Calculated properties

- Hf-Ta-Nb compound HfTaNb (space group Imma): r2SCAN mass per unit volume 12.63 g/cc, mean nearest-neighbor separation 2.874 Å, lattice constant a 5.347 Å, b lattice parameter 5.660 Å, cell length c 7.859 Å, average distance from the Nb site to its 6 nearest neighbors 2.735 Å
- LuZnAsO (space group R-3m): HSE06 mass per unit volume 8.115 g/cc, mean nearest-neighbor separation 2.300 Å, lattice constant a 3.917 Å, cell length c 30.61 Å, average distance from the Lu site to its 4 nearest neighbors 2.283 Å
- manganese silver fluoride (MnAgF6) (space group R-3): PBEsol (remark: doubtful) mass per unit volume 4.487 g/cc, lattice constant a 5.041 Å
- InGaMgO4 (space group Imma): r2SCAN mass per unit volume 5.593 g/cc, mean nearest-neighbor separation 2.021 Å, lattice constant a 6.042 Å, b lattice parameter 6.195 Å, cell length c 8.657 Å, average distance from the Mg site to its 4 nearest neighbors 2.011 Å